DFT results

Hf2LiNi3Al2 (space group P3m1) by r²SCAN -> density ρ 8.486 g/cm^3, average distance from each atom to its closest neighbor 2.494 Å, lattice constant a 4.114 Å, c-axis length 7.929 Å, mean distance between the lithium site and the 11 closest atoms 2.664 Å